Simulation summary

Crystal, Space group, System, Functional, Remark, Result
orthorhombic Mo3N2(010), Immm, -, r²SCAN+rVV10, -, work function 4.58 eV
orthorhombic ErAsSe, Pnma, -, DFT-r2SCAN, -, density 8.18 g/cm³; energy above competing phases -23 meV/atom; states at Fermi level 0.01 per eV per atom
hexagonal DyPt2In, P6_3/mmc, neutral In vacancy, DFT-PBEsol, 4f moments left out, change of the net moment by a vacancy 0.00 μB
tetragonal Th2Au2Sn(201), P4/mbm, -, "BEEF-vdW, on RPBE's structures", -, adsorption energy of H by BEEF-vdW -0.57 eV; adsorption energy of CO by BEEF-vdW -1.76 eV; adsorption energy of H less that of CO by BEEF-vdW 1.19 eV
tetragonal CuMg2AlSe4, I-42m, -, r²SCAN+rVV10, -, density 4.00 g/cm³; energy above competing phases 29 meV/atom; cohesive energy 3.87 eV/atom
orthorhombic BaNb2O6, Pmma, -, DFT-HSE06, -, magnetic moment 0.00 μB per atom
monoclinic Mg2CdSe3, Cc, -, DFT-HSE06, -, magnetic moment 0.00 μB per atom
monoclinic BaCrTeO6(111), C2, -, DFT-r2SCAN, may be polar, surface energy 0.68 J/m²